Task: estimate the LDA result for a Br-on-Se substitution in a sheet of Ta2PtS4Se2 (1 of 10 replaced) (remark: doubtful: it includes the strain energy of another functional's geometry).
Answer: substitution energy -0.4 eV

Task: estimate the LDA result for a P-on-N substitution (site 1 of 3) in Al5BN3As3 (P3m1) (1 of 12 replaced) (remark: doubtful: it includes the strain energy of another functional's geometry).
Answer: substitution energy 1.7 eV

Task: estimate the r2SCAN+rVV10 result for W substituting for Cu in 3R β-CuCNS (R3m) (1 in 8).
Answer: substitution energy 4.3 eV

Q: What does HSE06+D3(BJ) give for Br substituting for Se in Hf2SnS5Se (P3m1) (1 in 4) (remark: doubtful: it includes the strain energy of another functional's geometry)?
A: The substitution energy is 0.0 eV.

Q: What does HSE06 give for a N-on-C substitution in titanium rhodium carbide (Ti2RhC) (R-3m) (1 of 7 replaced)?
A: The substitution energy is -2.0 eV.

Task: estimate the BEEF-vdW result for a Ge-on-Si substitution (next to 3 Ni and 6 Ti) in titanium nickel silicide (TiNiSi) (P-62m) (1 of 9 replaced).
Answer: substitution energy 0.5 eV

Task: estimate the PBEsol result for a Ru-on-Mo substitution in MoCuO4-III (1 of 4 replaced) (remark: not the ground state; doubtful).
Answer: substitution energy 4.2 eV

Q: What does r2SCAN+rVV10 give for a Cu-on-Zn substitution (site 2 of 3) in Zn2SiO4-V (1 of 8 replaced)?
A: The substitution energy is 2.1 eV.

Q: What does HSE06 give for a Pb-on-Hf substitution in orthorhombic-II HfO2 (1 of 8 replaced) (remark: doubtful: it includes the strain energy of another functional's geometry)?
A: The substitution energy is 9.2 eV.

Task: estimate the r2SCAN result for a Ni-on-Pd substitution in Ba-Pd compound Ba4Pd3 (I-43d) (1 of 12 replaced).
Answer: substitution energy 1.8 eV

Q: What does mBEEF give for a N-on-Te substitution in rock salt GaTe (1 of 16 replaced) (remark: doubtful: it includes the strain energy of another functional's geometry)?
A: The substitution energy is 1.4 eV.

Q: What does r2SCAN give for a Pb-on-Pd substitution in Ti-Pd compound TiPd2 (I4/mmm) (1 of 18 replaced)?
A: The substitution energy is 0.5 eV.

Task: estimate the r2SCAN-L result for Pd substituting for Ni (site 2 of 2) in Ni6InSn (P-6m2) (1 in 18) (remark: doubtful: it includes the strain energy of another functional's geometry).
Answer: substitution energy -0.2 eV

Q: What does r2SCAN give for a Mn-on-Rh substitution (site 1 of 2) in La-Rh-Co compound La8Rh5Co (I-4) (1 of 10 replaced)?
A: The substitution energy is 2.6 eV.

Task: estimate the PBEsol result for Sn substituting for In in CoNi2InSb (P-6m2) (1 in 6).
Answer: substitution energy -0.5 eV

Task: estimate the PBEsol result for H substituting for O (site 2 of 3) in Ruddlesden–Popper Sr3Ti2O7 (I4/mmm) (1 in 14) (remark: doubtful: the cell isn't fully relaxed).
Answer: substitution energy 4.5 eV

Q: What does GAM give for Lu substituting for Ti in TiO2-II (Pbcn) (1 in 16) (remark: doubtful: it includes the strain energy of another functional's geometry)?
A: The substitution energy is 1.3 eV.

Task: estimate the BLYP result for an Ag-on-Ni substitution in Zr-Ir-Ni compound ZrIr2Ni (P4/mmm) (1 of 8 replaced) (remark: doubtful: it includes the strain energy of another functional's geometry).
Answer: substitution energy 1.1 eV

Q: What does r2SCAN give for a K-on-Ca substitution (6-fold site) in calcium palladium oxide (Ca4PdO6) (R-3c) (1 of 16 replaced)?
A: The substitution energy is 5.4 eV.

Task: estimate the r2SCAN result for Co substituting for Cu in BaCuSn (P-6m2) (1 in 8).
Answer: substitution energy 0.7 eV

Q: What does PBEsol give for Au substituting for Pt in ScPtGe (Pnma) (1 in 8)?
A: The substitution energy is 1.0 eV.

Task: estimate the r2SCAN+D3(BJ) result for a H-on-O substitution (site 3 of 4) in Sr2GeO4 (P2_1/c) (1 of 16 replaced) (remark: doubtful: it includes the strain energy of another functional's geometry).
Answer: substitution energy 5.1 eV

Task: estimate the HSE06 result for an Al-on-Sb substitution in nickel tin antimonide (Ni2SnSb) (Pmmn) (1 of 8 replaced).
Answer: substitution energy 0.1 eV

Q: What does r2SCAN+rVV10+SOC give for a Ta-on-Ti substitution (next to 4 Al and 8 Co) in Ti-Nb-Co-Al compound Ti2NbCo6Al3 (Pmm2) (1 of 8 replaced) (remark: doubtful: it includes the strain energy of another functional's geometry)?
A: The substitution energy is 0.9 eV.

Q: What does PBEsol give for a Nb-on-Ta substitution (site 1 of 2) in InTa4C2P (P-6m2) (1 of 16 replaced)?
A: The substitution energy is -0.2 eV.

Task: estimate the r2SCAN+rVV10 result for a Ni-on-Ge substitution in CaIrO3-type MgGeO3 (1 of 6 replaced).
Answer: substitution energy 2.8 eV

Q: What does BEEF-vdW give for an Al-on-Ge substitution (next to 4 Ge and 4 Hf) in hafnium silver germanide (HfAgGe2) (P4/nmm) (1 of 16 replaced) (remark: doubtful: it includes the strain energy of another functional's geometry)?
A: The substitution energy is -0.1 eV.

Q: What does PBEsol give for a Bi-on-Sb substitution (4-fold site) in lanthanum copper palladium antimonide (LaCuPdSb2) (Cmme) (1 of 12 replaced)?
A: The substitution energy is 0.4 eV.

Q: What does optPBE-vdW give for N substituting for S (site 2 of 3) in Pt4S3Se4Te (P1) (1 in 6) (remark: doubtful: it includes the strain energy of another functional's geometry)?
A: The substitution energy is 3.5 eV.

Task: estimate the PET-OMAD-S (machine-learned potential) result for a Sn-on-Sb substitution in sodium mercury lead antimonide (NaHgPbSb) (F-43m) (1 of 8 replaced).
Answer: substitution energy 0.2 eV

Q: What does PET-OMat-S (machine-learned potential) give for a Sn-on-Sb substitution in ordered ZnSiAs1.5Sb0.5 (C2) (1 of 4 replaced)?
A: The substitution energy is 0.7 eV.

Task: estimate the SOGGA result for a P-on-As substitution in lanthanum platinum arsenide (LaPtAs) (P6_3/mmc) (1 of 12 replaced) (remark: doubtful: it includes the strain energy of another functional's geometry).
Answer: substitution energy -0.3 eV